DFT results

Na2CoI4 (space group I-42m, #121)
functional: r2SCAN meta-GGA
magnetic moment per atom: 0.43 μB/atom

CeMg4NiAg4 (space group P4/m)
functional: r2SCAN meta-GGA
magnetic moment per atom: 0.15 μB/atom

GdBrF (space group R3m)
functional: r2SCAN+rVV10
remark: the magnetic order is undecided
magnetic moment per atom: 0.00 μB/atom

Y2MnS4 (space group Cmc21)
functional: r2SCAN+rVV10
magnetic moment per atom: 0.00 μB/atom

half-Heusler ZrIrSb
functional: r2SCAN+D3
magnetic moment per atom: 0.00 μB/atom

B2 TaRu (space group Pm-3m)
functional: DFT (PBE)
magnetic moment per atom: 0.00 μB/atom

ordered KBr0.5Cl0.5 (space group R-3m, #166)
functional: HSEsol
magnetic moment per atom: 0.00 μB/atom

B2 PdZn (space group Pm-3m, #221)
functional: r2SCAN meta-GGA
magnetic moment per atom: 0.00 μB/atom

ErRh2Si (space group R-3m)
functional: DFT (PBE)
remark: 4f moments left out
magnetic moment per atom: 0.00 μB/atom

VOs3 (space group P63/mmc, #194)
functional: DFT (PBE)
magnetic moment per atom: 0.00 μB/atom

NaO (space group P-62m)
functional: DFT (PBE)
magnetic moment per atom: 0.00 μB/atom

potassium ferrite (space group P212121, #19)
functional: r2SCAN+U+rVV10
magnetic moment per atom: 0.00 μB/atom

L12 VPt3
functional: r2SCAN meta-GGA
magnetic moment per atom: 0.34 μB/atom
measured: saturation moment per atom 0.0253 μB (Cu3Au type, atomically ordered)

Mn3Al2Si4 (space group C222)
functional: r2SCAN meta-GGA
magnetic moment per atom: 0.00 μB/atom

ordered Li3MoI4.5Br1.5 (space group P-62m, #189)
functional: r2SCAN+D4
magnetic moment per atom: 0.00 μB/atom

NaP2N3F2 (space group R3, #146)
functional: HSE06 hybrid DFT
magnetic moment per atom: 0.00 μB/atom

CuBe2AlSe4 (space group Pmn21)
functional: HSE06 hybrid DFT
magnetic moment per atom: 0.00 μB/atom

barium nickel vanadate (space group R-3, #148)
functional: r2SCAN meta-GGA
magnetic moment per atom: 0.00 μB/atom

NaPr2IrO6 (space group P21/c, #14)
functional: r2SCAN meta-GGA
remark: 4f moments left out
magnetic moment per atom: 0.00 μB/atom

NiMn2(BO3)2 (space group P21212, #18)
functional: r2SCAN+U
magnetic moment per atom: 0.00 μB/atom

YRh2Al3 (space group P6/mmm, #191)
functional: r2SCAN meta-GGA
magnetic moment per atom: 0.00 μB/atom

Pd3Ag2HgTe2 (space group Pmma, #51)
functional: r2SCAN+rVV10
magnetic moment per atom: 0.00 μB/atom

vacancy-ordered double perovskite Cs2SnBr6 (space group Fm-3m)
functional: r2SCAN meta-GGA
magnetic moment per atom: 0.00 μB/atom

KCuI4 (space group Cmcm, #63)
functional: r2SCAN+rVV10
magnetic moment per atom: 0.00 μB/atom

NaNi3CoO8 (space group P-3m1, #164)
functional: r2SCAN+rVV10
magnetic moment per atom: 0.00 μB/atom

cubic perovskite sodium niobate
functional: r2SCAN meta-GGA
magnetic moment per atom: 0.00 μB/atom

AgCdF4 (space group C2/m, #12)
functional: r2SCAN meta-GGA
magnetic moment per atom: 0.00 μB/atom

Ni2AlSi (space group I4/mmm, #139)
functional: DFT (PBE)
magnetic moment per atom: 0.00 μB/atom

Ba5Si3 (space group I4/mcm, #140)
functional: DFT (PBE)
magnetic moment per atom: 0.00 μB/atom

TlCuFe2S4 (space group P4122)
functional: r2SCAN+rVV10
magnetic moment per atom: 0.00 μB/atom

Rb2MoF6 (space group I4/mmm, #139)
functional: r2SCAN+U
remark: the magnetic order is undecided
magnetic moment per atom: 0.22 μB/atom

ordered Na0.4Li0.6N3 (space group P-1, #2)
functional: r2SCAN meta-GGA
magnetic moment per atom: 0.00 μB/atom